Computed values

r2SCAN predicts that Ra2CmTaO6 (Fm-3m) has a valence-band effective DOS at 300 K of 2.3e+20 per cm³, an E(VB) − E(VB−1) in the spin channel of the valence-band maximum of 0.00 eV and an energy spacing ΔE between the α- and β-spin valence-band tops of 1.23 eV.